amorphous SiO<sub>2</sub> with 4.1 OH/nm², reaction Ru(PhEt)(Et-chd) → Ru(PhEt)* + Et-chd (Ru(PhEt)(Et-chd) = (1-ethyl-1,4-cyclohexadiene)(ethylbenzene)ruthenium) at a full inhibitor layer of bis(dimethylamino)dimethylsilane (bound by SiMe2(NMe2)2 + H* → SiC4H12N* + C2H7N; 2.1 per nm²), 1.45 nm² cell; r2SCAN+rVV10 (remark: not checked against measurements; a spectator ligand has slipped on or left its metal; one patch of a glass that a learned potential made; other bonds change too; the slab has a lower form); overall energy change of reaction from isolated reactants to isolated products 2.36 eV
amorphous HfO<sub>2</sub> with 6.7 OH/nm², reaction SiMe2(tBu)(NMe2) → SiMe2(tBu)* + NMe2* (with further changes of bonds; SiMe2(tBu)(NMe2) = (tert-butyl)(dimethylamino)dimethylsilane), 1.19 nm² cell, gas at 10 Pa; transition-state theory on ωB97M-V//r2SCAN+rVV10 (remark: r2SCAN+rVV10 missed its lab check on sticking probabilities; a lower path may exist; one patch of a glass that a learned potential made; with estimated vibrations); log10 of the rate constant from the adsorbed state in s⁻¹ at 250 °C -9.9
gas-phase ion-pair formation e⁻ + SiF(NMe2) → SiF⁺ + NMe2⁻ + e⁻; r2SCAN-D4//ωB97X-D3(BJ) (remark: not checked against measurements); thermodynamic threshold energy at 0 K 11.13 eV
wurtzite GaN (space group P63mc), B on Ga's site next to interstitial H, charge +1, Cs symmetry, local vibrational mode: the highest of 13, mainly a stretch of N-H; r2SCAN meta-GGA; 1D anharmonic fundamental frequency along this mode 3368 cm-1; anharmonic first-overtone frequency 6592 cm-1; anharmonic fundamental ν<sub>01</sub> after H → D isotopic substitution 2482 cm-1; anharmonic isotopic frequency ratio ν_H/ν<sub>D</sub> 1.357; relative anharmonic shift from the harmonic wavenumber -4.2 %